First-principles data

monoclinic Te2 Tl1 (space group C2/m) by WC → E_form -0.06 eV/atom
orthorhombic Pt3 V2 (space group Cmcm) by HSE06 hybrid DFT → E_form -0.56 eV/atom
orthorhombic Ag2 Ba1 Mg2 Sr1 (space group Cmmm) by DFT (PBEsol) → E_form -0.20 eV/atom
monoclinic Co6 Hf4 In1 Mg3 (space group Pm) by r2SCAN meta-GGA → E_form 0.02 eV/atom
rhombohedral Bi8 Se3 (space group R-3m) by r2SCAN+rVV10 → E_form -0.19 eV/atom
monoclinic Al1 Cd1 Cu4 (space group C2/m) by r2SCAN meta-GGA → E_form -0.06 eV/atom
orthorhombic B4 Co1 Ni7 (space group Amm2) by DFT (PBEsol) → E_form -0.34 eV/atom
LaAu4Ge3 (space group P4/mmm) by HSE06 hybrid DFT → E_form -0.38 eV/atom
monoclinic Fe1 Nb2 S6 (space group Cm), ordering with Cm symmetry, 56% of pairs unlike by PET-OMat-S (machine-learned potential) (remark: doubtful: it includes the strain energy of another functional's geometry) → E_form -0.79 eV/atom
Hf3Fe (space group P4/mmm) by LAK (remark: doubtful: it includes the strain energy of another functional's geometry) → E_form 0.12 eV/atom
trigonal Ag3 Pt4 Rh1 (space group P3m1) by DFT-LDA (remark: doubtful: it includes the strain energy of another functional's geometry) → E_form 0.08 eV/atom
La2Zn3In5 (space group C2) by MACE-MPA-0 (machine-learned potential) → E_form -0.33 eV/atom
tetragonal Cd4 Cu1 Pd5 (space group P4/mmm) by DFT (PBEsol) → E_form -0.36 eV/atom
Nb3Ag2 (space group P63/mmc) by DFT-LDA (remark: doubtful: it includes the strain energy of another functional's geometry) → E_form 0.81 eV/atom
PtSeTe (space group P3m1) by rev-vdW-DF2 → E_form -0.34 eV/atom
orthorhombic Ir2 Ta1 (space group Cmmm) by DFT (PBEsol) → E_form -0.66 eV/atom
triclinic C2H8ClNOGe (space group P-1) by PBEsol+D3(BJ) (remark: doubtful: it includes the strain energy of another functional's geometry) → E_form -0.26 eV/atom
Hf4CN (space group Cmmm) by MACE-MPA-0 (machine-learned potential) → E_form -0.99 eV/atom
CsScCdF6 (space group P312) by DFT (PBEsol) → E_form -3.13 eV/atom
tetragonal Eu4 Mg1 Sr1 (space group P4/mmm) by HSE06 hybrid DFT → E_form -0.03 eV/atom
tetragonal Ga3 Y1 (space group I4/mmm) by SCAN (remark: doubtful: it includes the strain energy of another functional's geometry) → E_form -0.54 eV/atom
CaZrPb2O6 (space group F-43m) by DFT (PBEsol) → E_form -2.06 eV/atom
monoclinic C4H6S (space group C2/c) by r2SCAN+D3(BJ) → E_form 0.00 eV/atom
Sc4PAsBi2 (space group P2/m) by OFR2 → E_form -1.14 eV/atom